Computed values

Formula	Symmetry	Case	Functional	Remark	log10 of the vacancy concentration per host atom required to trap 50% of the B at 100 °C	log10 of the vacancy concentration per host atom required to trap 50% of the B at 400 °C	log10 of the vacancy concentration per host atom required to trap 50% of the B at 800 °C
tetragonal Ti-Al compound TiAl	P4/mmm, No. 123	B trapped at a vacancy of Ti	r²SCAN+rVV10 on rescaled r²SCAN geometries	not checked against measurements; run without spin, though r2SCAN would give the crystal moments; it has a very soft mode at the vacancy, so its vibrations are rough	-6.7	-4.5	-3.5